Simulation summary

With rev-vdW-DF2, we obtain for tetragonal W3Al2V in P4/mmm, tetragonal an atomic volume of 15.0 A^3/atom.
When TaB2 (hexagonal, P6/mmm) is measured, the formation enthalpy is -209.2 kJ/mol (298 K). Calculations on TaB2 in Pmmn with BEEF-vdW yield a formation enthalpy of -0.30 eV per atom.
With LDA+SOC, we obtain for monoclinic Pd2Te2IBr3 in Pm, monoclinic (remark: doubtful: it includes the strain energy of another functional's geometry) a formation enthalpy of -0.57 eV per atom.
With r2SCAN, we obtain for rhombohedral NaSbSe2 in R-3m, rhombohedral an atomic volume of 25.8 A^3/atom.